crystal & space group & case & theory & remark & result \\
\hline
cubic Mn4CuS8 & F-43m & - & GGA-PBEsol & not the ground state & density of states within about 0.4 eV of the Fermi level 0.680 states/eV per atom; spin polarisation near the Fermi level -9.98 %; largest spin moment on one atom 1.246 μB \\
cubic BaAgSi & P213 & La on the Ba site, 1 in 8 & r²SCAN & - & lattice constant a 6.873 Å; mean distance from the doped site to its 20 nearest neighbours 3.851 Å; change in volume per atom -1.423 % \\
Au5Zn4Al & P4/mmm & Ag substituting for Zn (next to 1 Al, 8 Au and 5 Zn), 1 in 16 & r2SCAN+rVV10 & - & density of states within about 0.4 eV of the Fermi level 0.216 states/eV per atom \\
B-Nb2O5 & - & Re on the Nb site, 1 in 8 & r²SCAN & - & lattice constant a 12.84 Å; lattice constant b 4.882 Å; lattice constant c 5.527 Å; mean distance from the doped site to its 6 nearest neighbours 1.969 Å; change in volume per atom -0.484 % \\
BaCu2Al & P63/mmc & - & PET-OMat-S (machine-learned potential) & - & shear modulus (Hill average) 19.64 GPa; Young's modulus (Hill average) 51.62 GPa; elastic constant C11 103.1 GPa; elastic constant C12 37.95 GPa; elastic constant C13 17.83 GPa; elastic constant C33 74.41 GPa \\
tetragonal Fe2PtNi2 & P4mm & Al on the Ni site (site 1 of 4), 12.5% Al & TASK & - & density of states within about 0.4 eV of the Fermi level 0.755 states/eV per atom; spin polarisation near the Fermi level -54.61 %; net spin moment of the cell 29.37 μB; largest spin moment on one atom 3.144 μB \\
Cs2PoCl2Br4 & I4/mmm & - & HSE06 & - & lattice constant a 7.896 Å; lattice constant c 11.19 Å; density 4.120 g/cm³; mean distance to the nearest neighbour 2.974 Å; shortest distance between two atoms 2.605 Å \\
tetragonal LaNi2BiSb (100) & P4/nmm & 6.8 Å film & r²SCAN & - & mean distance to the nearest neighbour 2.645 Å; distance between the film's outermost nuclei 5.268 Å; shortest distance between two atoms 2.434 Å \\